First-principles data

| Formula | Space group | System | Method | Result |
|---|---|---|---|---|
| orthorhombic Ta3TlO8F2 | Cmmm | - | r2SCAN, without spin-orbit coupling, over all directions | effective mass of electrons 0.26 m0 |
| AlSbO4 | I41md | temperature: 300 | Boltzmann equation in r2SCAN | orientation-averaged phonon thermal conductivity at room temperature from r²SCAN Boltzmann transport calculations 28.55 W m-1 K-1; lattice thermal conductivity along the least conductive direction at room temperature (BTE, r2SCAN) 27.24 W m-1 K-1; max-to-min anisotropy ratio of the phonon thermal conductivity at room temperature from r²SCAN BTE calculations 1.15; average relative linewidth ⟨Γ/ω⟩ at room temperature from the r2SCAN phonon Boltzmann equation 0.74 %; coherence fraction κ_C/(κ_P + κ_C) at room temperature from r2SCAN BTE calculations 1.83 % |